[PBEsol] orthorhombic K2PdSe2 (Cmc21, no. 36): CBM effective mass = 0.60 mₑ
[r²SCAN] cubic ordered CdTe0.75Se0.25 (P-43m, no. 215): a = 6.453 Å, mass per unit volume = 5.631 g/cm3, mean nearest-neighbour distance = 2.746 Å, minimum first-shell coordination distance d_min of Se = 2.696 Å, longest Se bond length in the first coordination shell = 2.696 Å
[PBEsol] tetragonal Cu3NS4 (I-42m, no. 121): formation energy per atom = 0.14 eV/atom
[r2SCAN+D3(BJ)] monoclinic C10H8As3O6Nb (C2, no. 5): mass per unit volume = 2.373 g/cm3, mean nearest-neighbour distance = 1.296 Å, a = 10.10 Å, cell length b = 14.93 Å, lattice parameter c = 6.479 Å, ∠(a, c) of the conventional cell = 129.1 °
[PET-OMat-S (machine-learned potential)] FePd4Ni4 (I4/mmm), -3% biaxial strain in the (110) plane: strain-induced change in total energy = 16.01 meV per atom, average in-plane normal stress (+ tensile, − compressive) = -6.872 GPa
[MACE-MPA-0 (machine-learned potential)] VSi4C5 (R3m): minimum optical phonon frequency ω_min at the Γ point (imaginary modes negative) = 111.1 cm⁻¹
[r²SCAN] trigonal Sr3NbFe2O9 (P-3m1, no. 164): N(E) within ~0.4 eV of E_F = 0.182 states/eV per atom, DOS spin polarization near E_F = 2.44 %, highest spin magnetic moment among all atomic sites = 3.745 Bohr magnetons
[HSE06] CaCu2Se4 (I41/a), at 1 GPa: computed electronic band gap = 0.00 eV